Simulation summary

r²SCAN+rVV10 predicts that Ag1 Cu1 Sn1 Te4 Zn1 in I-4, #82 has a nearest-neighbour bond length d(Cu–Te) of 2.55 Å, a nearest-neighbour bond length d(Zn–Te) of 2.66 Å, a nearest-neighbour bond length d(Ag–Te) of 2.75 Å and a nearest-neighbour bond length d(Sn–Te) of 2.80 Å.

r²SCAN+rVV10 predicts that cesium mercury chloride (CsHg2Cl4) in P-1, #2 has a formation energy per atom of -1.23 eV atom⁻¹.

r²SCAN+rVV10 predicts that La4NiTe3 in Cmmm has an unscreened Drude plasma energy of 2.31 eV, a lowest unscreened intraband plasma energy over electric-field directions of 1.48 eV, a first (lowest) plasmon energy of 12.57 eV, a fraction of incident sunlight absorbed by an opaque specimen of 62 %, a visible transmittance T_vis at a film thickness of 10 nm of 52 % and a width of the hyperbolic frequency range of 0.00 eV.

r2SCAN predicts that Sb2 Si1 Ti6 in P-62m, #189 has a 3d-projected local density of states at the Fermi level per eV per titanium atom of 0.56, a 3p-projected local density of states at the Fermi level per eV per silicon atom of 0.046, a 5s-projected local density of states at the Fermi level per eV per antimony atom of 0.003 and a 5p-projected local density of states at the Fermi level per eV per antimony atom of 0.039.

r²SCAN+rVV10 predicts that potassium lead neptunium selenide (K2PbNpSe4) in P2/m, #10 has a nearest-neighbour bond length d(Np–Se) of 2.80 Å, a nearest-neighbour bond length d(Pb–Se) of 3.05 Å and a nearest-neighbour bond length d(K–Se) of 3.21 Å.

r²SCAN+U shifted to the HSE06 gap predicts that C1 Ce3 Cl5 in C2/c, #15 has a refractive index at 589 nm in a direction 34° from the a axis of 2.00, a n (E ∥ b, λ = 589 nm) of 2.05 and a refractive index at 26° from [001] at a wavelength of 589 nm of 2.07.

r2SCAN gives lithium thallium fluoride (LiTl4F5) in I4/m, #87 a cell volume per atom of 18.2 Å3/atom.

r2SCAN predicts that YMnPdSi2 in I-4m2 has a principal EFG component Vzz at the Y site of 0.52 ×10²¹ V/m², an EFG asymmetry parameter η at the Y site of 0.54, a principal EFG component Vzz at the Mn site of -0.79 ×10²¹ V/m², an EFG asymmetry parameter η at the Mn site of 0.06, a magnitude of the Mn quadrupole coupling constant of 6.29 MHz and a position of the highest-frequency peak in the manganese NQR spectrum of 1.89 MHz.

r²SCAN+U+rVV10 shifted to the HSE06 gap gives rubidium manganese bromide (Rb2MnBr5) in I4mm, #107 an ordinary index no at 589 nm (E ⊥ c) of 1.54 and a refractive index at 589 nm for light polarized along c of 1.44.

r²SCAN+rVV10 predicts that Na3Y2TiTe6 in C2/m has a principal EFG component Vzz at the Y site of -0.33 ×10²¹ V/m², an EFG asymmetry parameter η at the Y site of 0.19, a principal EFG component Vzz at the Ti site of 6.64 ×10²¹ V/m², an EFG asymmetry parameter η at the Ti site of 0.30, a magnitude of the Ti quadrupole coupling constant of 39.7 MHz and a position of the highest-frequency peak in the titanium NQR spectrum of 8.42 MHz.

r²SCAN+rVV10 gives silver manganese indium telluride (AgMnIn2Te4) in Fmm2, #42 (remark: metallic, and in good metals electrons carry most of the heat) a bulk-to-shear modulus ratio of 3.39, a longitudinal elastic wave velocity (vl) of 2.89 km s⁻¹, a transverse sound velocity of 1.33 km s⁻¹, a mean acoustic wave velocity of 1.50 km s⁻¹, a θ_Debye of 138 K and a minimum phonon thermal conductivity of 0.30 W/(m K).

r²SCAN+U shifted to the HSE06 gap gives Br2 F5 K3 Mn2 in I4/mmm, #139 a static index of refraction (electronic only) of 1.60, a high-frequency dielectric constant ε∞ of 2.55, a real part of the complex refractive index at 589 nm of 1.62, a birefringence in the long-wavelength limit of 0.044, an optical birefringence at 589 nm of 0.049 and a reciprocal dispersive power of 50.